scandium gallium telluride (Sc2GaTe) [P63/mmc]; r²SCAN; shear modulus 36 GPa; Young's modulus 91 GPa